According to r²SCAN with semicore states, a Ga atom (bonded to 4 O at 1.84 to 1.90 Å) in InGaZnO4 (amorphous, low density, 5.53 g/cm³) (defect-free, quenched sample 3) (remark: such values missed their lab check; a learned potential made the glass) has a C_Q(⁷¹Ga) of -17.5 MHz. According to LAK on r²SCAN geometries, a Ga atom (bonded to 4 O at 1.81 to 1.89 Å) in amorphous multicomponent oxide with In, Ga and Zn cations in a mole ratio of 2:1:1 (defect-free, quenched sample 4) (remark: such values missed their lab check; a learned potential made the glass) has a C_Q(⁷¹Ga) of 13.5 MHz. According to DFT (r2SCAN), a Ga atom (bonded to 5 O; 3.31 Å from the defect) at interstitial H (charge -1; as a hydroxyl; nearest metals Ga at 2.6 Å, Ga at 2.6 Å, Ga at 2.7 Å, Ga at 2.8 Å and Ga at 2.8 Å) in In-Ga-O in the amorphous phase (In:Ga at. ratio 1:5) (remark: such values missed their lab check; a learned potential made the glass; metals trap two of the electrons, and in HSE06 such forms are almost never as stable as charge +1; includes a lasting rearrangement of the glass; the sign means little, as η is near 1) has a C_Q(⁷¹Ga) of 12.9 MHz and a ηQ of 0.92. According to LAK on r²SCAN geometries, a Ga atom (bonded to 4 O at 1.81 to 1.89 Å) (the lower in coupling of 2 such) in amorphous In-Ga oxide (In:Ga = 3:1) (defect-free, quenched sample 1) (remark: such values missed their lab check; a learned potential made the glass) has a C_Q(⁷¹Ga) of -20.1 MHz. According to DFT (r2SCAN), a Ga atom (bonded to 4 O; 3.99 Å from the defect) at interstitial H (charge -1; as H on metal; nearest metals Ga at 1.6 Å, Ga at 1.9 Å, Ga at 2.6 Å, Zn at 2.7 Å and Zn at 3.2 Å) in amorphous Ga-Zn oxide (Ga:Zn = 2:1) (remark: such values missed their lab check; a learned potential made the glass; usually not the lowest form at this charge) has a C_Q(⁷¹Ga) of -13.8 MHz and a ηQ of 0.50. At the LAK on r²SCAN geometries level, a Ga atom (bonded to 5 O; 3.88 Å from the defect) at an O vacancy holding two H (charge 0; as two H on metals; the missing O was bonded to 4 In; nearest metals In at 2.1 Å, In at 2.2 Å, In at 2.6 Å, In at 2.6 Å and In at 3.5 Å) in In-Ga-O in the amorphous phase (In:Ga at. ratio 2:1) (remark: such values missed their lab check; a learned potential made the glass) shows a C_Q(⁷¹Ga) of 6.4 MHz. At the LAK on r²SCAN geometries level, a Ga atom (with a share of the trapped electrons; neighbours O at 1.97, 1.99, 1.99, 2.11 and 2.24 Å; nearest metal Ga at 2.67 Å; 1.61 Å from the defect) at an O vacancy (charge 0; the missing O was bonded to 3 Ga; nearest metals Ga at 1.5 Å, Ga at 1.6 Å, Ga at 2.2 Å, Ga at 3.4 Å and Ga at 3.5 Å) in amorphous form of Ga2O3 (remark: such values missed their lab check; a learned potential made the glass; the sign means little, as η is near 1) shows a C_Q(⁷¹Ga) of -13.0 MHz and a ηQ of 0.82. At the HSE06 on r²SCAN geometries level, a Ga atom (bonded to 4 O; 3.32 Å from the defect) at interstitial H (charge -1; as H on metal; nearest metals Zn at 1.6 Å, Zn at 1.9 Å, Zn at 2.6 Å, Zn at 2.8 Å and Zn at 2.9 Å) in amorphous In-Ga-Zn oxide (In:Ga:Zn = 1:1:4) (remark: such values missed their lab check; a learned potential made the glass; usually not the lowest form at this charge; includes a lasting rearrangement of the glass) shows a C_Q(⁷¹Ga) of 24.4 MHz.